Simulation summary

According to r2SCAN on HSE06 geometries, a S<sub>O</sub> center in baddeleyite-type HfO<sub>2</sub> (+3 charge state, spin-1/2, at the O site with 3 Hf neighbors at an average distance of 2.08 Å, near-C1 symmetry) (remark: this charge is never the stable one) has a net unpaired spin on all hafnium atoms combined of 0.04 electrons, a net unpaired spin on all oxygen atoms combined of 0.48 electrons and a net unpaired spin on all sulfur atoms combined of 0.48 electrons.